Task: estimate the optB86b-vdW result for ordered Ta3Al0.5Ga0.5 (Amm2) (1 + 1 superlattice).
Answer: density of states within about 0.4 eV of the Fermi level 0.600 states/eV per atom

Q: What does DFT (PBEsol) give for Co8FeAg (P2/m) (1 + 1 superlattice)?
A: The formation energy is 0.2 eV/atom.

Task: estimate the DFT (r2SCAN) result for LaYRh2In4 (C2/m) (2 + 2 superlattice).
Answer: density 8.248 g/cm³, mean distance to the nearest neighbour 2.758 Å, lattice constant a 10.11 Å, lattice constant b 4.468 Å, lattice constant c 15.92 Å and β of the conventional cell 90.00 °

Task: estimate the DFT (PBEsol) result for Ga4Se3STe2 (Cm).
Answer: mean electron effective mass 0.33 m_e

Q: What does r2SCAN+D3(BJ) give for SnSeS (P-3m1) (4 + 4 superlattice)?
A: The volume is 25 Å³/atom.

Task: estimate the DFT (PBEsol) result for Fe2KSe2 (I4/mmm).
Answer: volume 20 Å³/atom

Task: estimate the DFT (r2SCAN) result for VWO4 (Pmn2_1) (2 + 2 superlattice).
Answer: formation energy -2.2 eV/atom

Q: What does hybrid DFT (HSE06) give for Cd2MgSe2Te (Imm2)?
A: The formation energy is -0.9 eV/atom.